Relaxed structures from a DFT study of the gas-phase protolysis SiBr3OH + H2O → SiBr2(OH)2 + HBr

They can include metastable forms and fragments. Learned potentials proposed many of the starting structures.

A free molecule (3 Br, 1 H, 1 O and 1 Si atoms, singlet), relaxed in ωB97X-D3(BJ):
6
pbc="F F F"
O 0.385 -0.295 1.291
H -0.17 0.142 1.947
Si 0.053 -0.042 -0.276
Br 1.497 -1.197 -1.42
Br 0.219 2.083 -0.782
Br -1.983 -0.691 -0.76

The reactants' complex (3 Br, 3 H, 2 O and 1 Si atoms, singlet), relaxed in ωB97X-D3(BJ):
9
pbc="F F F"
O 0.137 -1.405 -0.086
H 0.364 -0.887 -0.887
Si -0.329 -0.49 1.152
Br 1.246 0.94 1.727
Br -2.106 0.709 0.639
Br -0.79 -1.779 2.842
O 0.573 0.608 -1.93
H 1.177 1.225 -1.492
H -0.271 1.079 -1.966
